PBE0-D3(BJ)/SMD//B3LYP-D4 gives Si–O cleavage by H3PO4 at Si(OH)2-O in the Si(OH)2O(SiH2O) ring (strained-SiO2 cluster model, aqueous) (plus 3 explicit H2O, etchant conc. 1 M, proceeding associatively) (remark: this method missed its lab check; no saddle was found, so a constrained structure stands in for it) a Gibbs energy change from the separated reactants to transition state 2 (Si–O bond scission accompanied by 3 hydrogen transfers) at 25 °C of 5.2 kJ/mol. r2SCAN+rVV10 gives the polar orthorhombic Pca21 phase of HfO2 with sulfur on 3.12% of the anion sites (mechanically free Hf32O62S2 cell, single-domain switching by way of Pbcm, oxygen traversing the cation layers) a mean anion shift relative to the cation sublattice of 0.622 Å and a path-averaged Z* per anion of -2.06 e. DFT-HSE06 gives H_i close to the Si(001)–Si2N2O boundary (interface 1, depth 0.8 Å (a-Si2N2O), coordinated by 1 Si at charge +1 and by 1 Si at charge -1, EF = Si VBM, H2 reference molecules) (remark: one site in one model; includes a wider rearrangement of the stack; not checked against measurements) an E^f (q = +1) of -0.27 eV and an E^f (q = 0) of 0.39 eV. DD-PBE0 + transition-state theory with r2SCAN prefactors predicts that interstitial hydrogen in amorphous indium gallium zinc oxide (In:Ga:Zn = 5:1:3) (model 5 (168 atoms/cell)) (remark: a learned potential made the glass; the activation energy is too high, to judge by measurements) has a log10 of the Arrhenius prefactor of the diffusivity in cm²/s for charge +1 between 100 and 400 °C of 0.0. HSE06 ΔSCF on r2SCAN+rVV10 geometries predicts that a C atom (in C4H10AlO3; bonded to 2 H, O and C) of the adsorbed product of the step O-AlEt2* + O3 → O-AlEt(CH2CH2-OOOH)* (earlier: AlEt3 monomer binds at O-H and loses Et as C2H6) on (101) face of alpha-cristobalite SiO2 carrying 4.9 hydroxyls per square nanometre as single silanols (adsorbate coverage of 0.61 per nm²) (remark: its lab check passed, but had no case like this; the product may have lower forms) has an EB(C 1s) (adsorbate-free surface E_vac = 0, calibrated to one experimental line) of 291.67 eV. rev-vdW-DF2//r2SCAN+rVV10 gives initially bare Rh(111), after adsorbing 12.1 Br per nm² (0.75 nm² cell) (remark: a rebuilt layer, which a real surface needn't reach; r2SCAN+rVV10 missed its lab check on level shifts; r2SCAN+rVV10's magnetism here may be an artefact) an E_vac − EF of 6.49 eV and a ΔΦ relative to the unmodified surface of 1.05 eV. rev-vdW-DF2 gives the reaction RuF* → Ru* + F* on Ru/Si-terminated CsCl-type RuSi(110) precovered with 4.1 F per nm² (0.97 nm² cell) (remark: this method puts whole depositions too far uphill; the surface itself rearranges) a ΔEr (each adsorbed species calculated separately) of 0.21 eV. HSE06 on r2SCAN geometries predicts that an O atom (bonded to 2 Ga and 1 Zn; 3.71 Å from the defect) at an O vacancy holding two H (charge 0; as two H on metals; the missing O was bonded to 2 Ga and 1 Zn; nearest metals Ga at 1.8 Å, Ga at 1.9 Å, Zn at 2.4 Å, Zn at 2.6 Å and Ga at 3.4 Å) in non-crystalline Ga-Zn oxide of metal composition Ga:Zn = 1:1 (remark: such values missed their lab check; a learned potential made the glass; includes a lasting rearrangement of the glass) has a NQCC C_Q for ¹⁷O of 5.89 MHz. DFT-r2SCAN gives an O atom (bonded to 1 Ga and 2 Zn; 2.89 Å from the defect) at an O vacancy (charge +2; the missing O was bonded to 2 Ga and 1 Zn; nearest metals Zn at 2.6 Å, Ga at 2.9 Å, Ga at 3.0 Å, Zn at 3.1 Å and Zn at 3.2 Å) in amorphous InGaZnO_x (In/Ga/Zn molar ratio 1/1/2) (remark: not checked against measurements; a learned potential made the glass; includes a lasting rearrangement of the glass; without the cell's charged background, about 0.2 eV higher per unit of positive charge; with the core hole its sign may differ) an O 1s BE shift (initial state only) vs. mean O BE of the defect-free film of 0.02 eV and an initial-state oxygen 1s core-electron binding energy minus that of the same atom without the defect of 0.17 eV. PBEsol on r2SCAN geometries predicts that an Pt atom inserted into amorphous TiB2 (starting positions at the largest voids, after relaxation, mean over sites) (remark: the same calculation in r2SCAN missed its lab check; a learned potential made the glass; the glass settled further at some sites; single hops understate the barrier to diffusion) has a lowest barrier for a single hop of 2.13 eV. DFT-r2SCAN predicts that near-interfacial V_O defect containing 2 added F atoms, m-HfO2(001) on a-SiO2 (1.5 Å from interface 1 in m-HfO2) (remark: one site in one model; a lower state of another sort isn't counted; not checked against measurements) has a binding energy (positive if bound) relative to 2 separate atoms of interstitial F 3.4 Å into the monoclinic HfO2 (Fermi level at the VBM of monoclinic HfO2) of 6.00 eV and a binding energy (positive if bound) relative to 2 separate atoms of interstitial F 3.4 Å into the monoclinic HfO2 (Fermi level at mid-gap of monoclinic HfO2) of 6.00 eV. r2SCAN on HSE06 geometries predicts that a vacancy of Ge next to interstitial F in diamond-cubic Ge [Fd-3m] (at the measured lattice, charge -1, spin 1, about Cs symmetry, nucleus: Ge with 4 Ge at 2.45 to 2.47 Å, 4.17 Å from the atom with the most spin, mean of 2 alike) (remark: the ground state is unsure; probably depends on the cell's size) has a site spin magnetisation (Voronoi-cell integration) of 0.036 electrons. r2SCAN+rVV10 predicts that a cluster of 3 Re atoms on a single layer of 1T-PtSe2 (unreacted with the surface) (remark: this method missed its lab check; rests on an intact structure that is metastable against reacting with the surface; the flat form isn't level) has a total energy difference, heaped or upright configuration minus flat-lying configuration of -0.55 eV. r2SCAN + Landauer transport predicts that fcc Al Σ5 (310)[001] symmetric tilt grain boundary with H segregant (interstitial solute, 0.99×10¹⁴ atoms/cm²) (remark: this method missed its lab check on pure metals' clean boundaries; may not be converged) has an added area-specific resistance vs. the undoped boundary of 0.009 fΩ m², a specific resistance of 0.354 fΩ m², a mean electron reflectivity of 33.7 % and a specific Landauer conductance (per unit area) of 0.9516 ×10¹⁵ S/m². HSE06 ΔSCF gives a Zn atom (bonded to 4 O at 1.88 to 2.05 Å; 2.5 Å from the defect's centre; 0.6 Å into the amorphous InGaZnO4 from the interface) at interstitial H (charge +1; 0.6 Å into the amorphous SiO2 from the interface) in a stack of a-SiO2 on a-InGaZnO4 (remark: atoms' shifts narrowly missed their lab check; one small model of the interface) a Zn 2p core-level shift relative to the same atom in the defect-free structure of 1.15 eV. HSE06 ΔSCF on r2SCAN+rVV10 geometries gives a surface In atom (bonded to 3 P, and to N of the adsorbate; 0.4 Å below the adsorbate-free surface's top heavy atom) beside intact adsorbed pyridine on bare InP(110) (coverage 0.68 per nm²) (remark: its lab check passed, but had no case like this; its calibration, in a metal, may not carry over) an EB(In 3d5/2) (adsorbate-free surface E_vac = 0, calibrated to one experimental line) of 449.21 eV. DFT-r2SCAN gives an In atom (neighbours O at 2.12, 2.13, 2.13 and 2.16 Å; H at 1.78 Å; nearest metal Zn at 3.03 Å; 1.78 Å from the defect) at an O vacancy holding one H (charge -1; as H on metal; the missing O was bonded to 3 In; nearest metals In at 1.9 Å, In at 2.0 Å, In at 2.7 Å, Zn at 3.0 Å and Zn at 3.1 Å) in non-crystalline In-Zn oxide of metal composition In:Zn = 2:1 (remark: such values missed their lab check, which had only other elements; a learned potential made the glass; it may ionize in a larger cell; metals trap two of the electrons, and in HSE06 such forms are almost never as stable as charge +1) a ¹¹⁵In quadrupolar coupling constant C_Q of -155 MHz and an asymmetry parameter η of the electric field gradient tensor of 0.65. DFT-PBEsol gives Cr on Ti's site next to a vacancy of Ti in alpha-Ti [P63/mmc] (in the lowest form on its migration path) (remark: a rival form or path lies close; this method missed its lab check) a lowest principal elastic dipole moment (positive sign: defect expands the lattice) of -15.1 eV, a middle principal value of the elastic dipole tensor Pij (positive = expands the crystal) of -12.4 eV and a maximum eigenvalue of the elastic dipole tensor Pij (positive = expansive) of -2.9 eV. HSE06 (partly with r2SCAN force constants) + T-matrix and Boltzmann transport predicts that the Mo_Si defect in 4H-carborundum [P6_3mc] (quasicubic Si position in the 4H lattice, charge q = +1, 1 unpaired e⁻, free-carrier scattering omitted, defects at 1E20/cm3, directional avg.) (remark: the same calculation in r2SCAN missed its lab check on dopants that give free carriers; the defect's scattering is probably a little low; leaves out scattering by the defect's spin or reorientation; rough, as its electronic state depends on the k-points; the force constants are rough) has a LTC at 300 K with the defect modelled solely by changes in interatomic force constants of 259 W/(m·K). DFT-r2SCAN predicts that the Mg_B defect in boron nitride [F-43m] (total magnetic moment 2 μB for q = +1 and 1 μB for q = 0) (remark: one charge would lose its carrier to a band; depends on the cell's size; such energies were too low in their lab check) has a vertical emission energy for radiative capture of an electron by the defect in charge state +1 of 4.89 eV and a vertical excitation energy from the VBM to the defect level, initial charge state +1 of 0.11 eV. rev-vdW-DF2 gives the bond scission of adsorbed CCHCH2CHCCHCO that gives CCHCH2CHCCHC* and O* on platinum (111) (remark: not checked against measurements) a ΔEr (each adsorbed species calculated separately) of 1.16 eV. PBE0-D3(BJ)/SMD//B3LYP-D4 gives the aqueous Ge(OGeH3)2(OH)-OGeH3 + HF2⁻ reaction (Ge–O cleavage, GeO2 cluster model) (plus 3 explicit H2O, etchant conc. 1 M, proceeding associatively) (remark: this method missed its lab check) a ΔG‡(25 °C, largest rise from reactants or any earlier minimum) of 44.0 kJ/mol and a log10 of the Eyring rate constant per bond (s⁻¹) at 25 °C and 1 M etchant of 5.1. PBE0-D3(BJ) on r2SCAN+rVV10 geometries predicts that the reaction P=O + H2 → P(H)-OH of one molecule with one P=O bond in B- and P-doped silica glass with B:P:Si = 3:2:14 (simulated as Si28B6P4O75) (at one 1.46 Å bond picked for a low transition state, with the attacked P bonded to O at 1.46, O at 1.56, O at 1.57 and O at 1.58 Å, and the double bond's O to 1 P) (remark: the glass is a bond-switching model) has a calculated Γ-point band gap of the cell before the molecule is introduced of 7.63 eV, a calculated Γ-point band gap of the supercell in the pre-reaction complex of 7.76 eV and a calculated HOMO–LUMO gap of the product cell at Γ of 7.38 eV. r2SCAN + T-matrix and Boltzmann transport predicts that the P_N defect in β-trisilicon tetranitride [P6_3/m] (6h N site, charge -2, P relaxed off-centre, no free-carrier scattering, 1×10²⁰ cm⁻³, direction-averaged) (remark: this method missed its lab check on dopants that give free carriers; the defect's scattering is probably a little low; this method makes the pure crystal's conductivity far too high; a defect's relative effect may be much too large) has a relative decrease in lattice thermal conductivity κL at 300 K of 60 %. DFT-PBEsol predicts that the band of the wag of BH2 bonded to Ge and Si (one mode per cell) at the reacting site after the step BH3(g) + H* → BH2* + H2(g) (at a surface Ge atom next to Si) on H/Si(001)-(2×1) (2.4 nm² per periodic cell) (remark: not checked against measurements; the product may have lower forms) has an IR band intensity per simulation cell (electric field along the surface normal) of 0.9 km/mol. RPBE on rescaled r2SCAN geometries gives a free-standing 2.95 nm thick (001) film of niobium monoarsenide [I4_1md] (20-atomic-layer asymmetric slab, ordered N adsorption on the Nb-terminated top side at 8.3 × 10¹⁴ atoms/cm², 300 K, conduction along the low-conductance in-plane <100> axis) (remark: not checked against measurements) a ballistic electrical conductance per unit transverse length of 7.35 G₀/nm, a Sharvin conductance per unit cross section GSh/A of 0.192 ×10¹⁵ S/m², a ballistic conductance per unit area relative to bulk of 3.59, an electrical conductivity normalized to the bulk value for the same constant relaxation time of 2.93 and a G_bal/G_bal,clean along the same crystal direction of 0.964. ωB97M-V/C-PCM//B3LYP-D4 predicts that neutral-water hydrolysis of the B-O bond of [BF3-OSiH3]⁻ (borosilicate-glass cluster) (3 additional explicit water molecules, pure water, direct pathway without an adduct) (remark: this method missed its lab check) has a free energy of the pre-reaction complex with respect to the isolated reactants at 25 °C of 17.1 kJ/mol, a Gibbs energy of the transition state relative to the separated reactants (B-O forms and B-O breaks, 25 °C) of 163.2 kJ/mol and a free energy of the product complex with respect to the isolated reactants at 25 °C of 25.0 kJ/mol. binary-encounter-Bethe (BEB) theory on G0W0 levels//ωB97X-D3(BJ) gives gaseous SnF2(NH2) (name: amidodifluorotin) (remark: not checked against measurements) a total electron-impact ionization cross section at 70 eV of 8.37 Å², a total electron-impact ionization cross section at 100 eV of 8.49 Å², a total electron-impact ionization cross section at 200 eV of 7.19 Å², a total electron-impact ionization cross section at 500 eV of 4.47 Å² and a total electron-impact ionization cross section at 1000 eV of 2.77 Å². rev-vdW-DF2 predicts that AlI3 adsorbed on the Al-terminated Al3Ta(110) surface precovered with 17.2 Al atoms/nm² (slab cell with a surface area of 1.4 nm²) has a Bader net charge Q_ads of -0.73 e, a ΔΦ_ads of 0.46 eV and a top harmonic vibrational frequency of the adsorbed species of 317 cm^-1. r2SCAN on r2SCAN+rVV10 geometries predicts that a slab model of the orthorhombic Pca21 ZrO2 (101) surface (free-standing, 8 cation layers) (polarization along c, on each face 1 sets of 3 O swapped for 2 N per 37 Å² cell, faces named by the polarization of the slab as cut) (remark: not checked against measurements; the film left that phase as it relaxed, and what it became depends on the search; the bare film is only metastable) has a reaction energy ΔE of the bare slab with NH3, giving off H2O, per 3 O removed and 2 N incorporated (ΔE < 0 favourable) of 3.923 eV. HSE06 ΔSCF on r2SCAN+rVV10 geometries predicts that a surface Al atom (bonded to 4 O; 3.0 Å below the adsorbate-free surface's top heavy atom) beside reacted Zr(NEtMe)4 (turned into C12H33N4Zr (with H from the slab, on O)) on amorphous Al2O3 with 7.2 OH per nm² (coverage 0.45 per nm²) (remark: its lab check passed, but had no case like this; one small patch, and a learned potential made the glass; the surface is metastable, as it has a lower form; other products may be lower) has a binding energy offset of the aluminum 2p3/2 photoemission peak from the substrate's own peak of 0.10 eV. detailed balance with unit sticking on rev-vdW-DF2 predicts that Hf(CH3O)(MeCp)2(CH3) adsorbed on Hf/N-terminated HfN(100) (remark: this method missed its lab check on binding energies) has a log10(kd/s⁻¹) for desorption at 200 °C of -4.4, a log10(kd/s⁻¹) for desorption at 300 °C of -0.2 and a log10(kd/s⁻¹) for desorption at 400 °C of 2.7.